DFT results

1. cubic NTi [Fm-3m, No. 225], random distribution of titanium vacancies, c = 12.0/100 per lattice site, or 24% relative to Ti sites only: PBEsol root-mean-square displacement of the atoms from their lattice sites 0.18 Å, largest principal strain against the perfect crystal at equal volume (in any cell, uncertain by up to 2 points) 0.9 %